## zirconium trichloride (ZrCl₃) (space group #193)
r²SCAN results
lattice constant a: 6.592 Å
lattice constant c: 6.043 Å
experimental value: a = 6.384, c = 6.134 Å (β)

## alpha-dysprosium
r2SCANh results
lattice constant a: 3.609 Å
lattice constant c: 5.790 Å
experimental value: a = 3.59, c = 5.65 Å (hexagonal)